First-principles data

Crystal, Space group, Case, Method, Remark, Result
Au₂Pd₂W, Cm, -, r2SCAN meta-GGA, -, DOS within ~0.4 eV of EF 0.562 states/eV per atom; ΔH_mix relative to WPd₄ (I4/m) and WAu₄ (I4/m) -106.5 meV atom⁻¹
Y3ZnGa2, -, "(110) film, about 10 Å thick", HSE06 hybrid DFT, -, computed band gap 0.0 eV
Pt4Ag2Se3S3, P3m1, -, B1WC, -, volume 19 A^3/atom
(110) AuPdScZn surface, F4̄3m, 6.8 Å thick film, HISS+SOC, "doubtful: the k-mesh, or the interpolation on it, may be too coarse", DOS within ~0.2 eV of EF 0.437 states/eV per atom
(010) NiPt₅ surface, Cmmm, 17.4 Å thick film, r2SCAN meta-GGA, doubtful, electron work function 5.6 eV
CoPt2Pd, P4/mmm, -, BEEF-vdW, -, magnetic moment 0.7 Bohr magnetons per atom
Pd7CuP2, I4/mmm, "(100) surface, 3.9 Å film", r2SCAN meta-GGA, -, mean nearest-neighbour (NN) spacing 2.387 Å; z_max − z_min of the slab's atomic positions 2.746 Å; smallest interatomic separation 2.288 Å
(001) LiO₃Ru surface, Pnma, 10.0 Å thick film, HSEsol, doubtful: it includes the strain energy of another functional's geometry, γ_surf 0.6 J/m2
ε-InSe, -, "Au replacing Se (Au_{Se}) (site 1 of 2), 1 out of 16", r2SCAN+D3(BJ), -, substitution energy E_sub 2.5 eV
AuCu₂Ti, Fm3̄m, -, DFT (PBEsol), -, bulk modulus 172 GPa
Se₁₂Ta₇, C2/m, "atomically thin sheet, 2-layer", HSE06+D3(BJ), -, DOS within ~0.2 eV of EF 0.343 states/eV per atom
S₄TaW, R3m, "P replacing S (P_{S}) (site 4 of 4), 1 out of 16", HSE12s, -, DOS within ~0.4 eV of EF 0.277 states/eV per atom
ordered Sr₀.₅Ca₁.₅Zn, P4mm, -, r2SCAN meta-GGA, -, DOS within ~0.2 eV of EF 0.779 states/eV per atom
Mg2Zn3S5, C2, -, HSE06 hybrid DFT, -, density ρ 3.198 g/cm^3; mean nearest-neighbour (NN) spacing 2.372 Å; lattice parameter a 12.32 Å; b lattice parameter 5.525 Å; c-axis length 8.715 Å; conventional unit cell angle β 134.9 degrees
NiTi, P21/m, -, WC, -, DOS within ~0.2 eV of EF 0.684 states/eV per atom; mean Fermi velocity ⟨vF⟩ 2.130 10⁵ m/s
NiC₄N₂H₈O₄, C2/m, "atomically thin sheet, 1-layer-thick film", HSE06 hybrid DFT, -, computed band gap 4.2 eV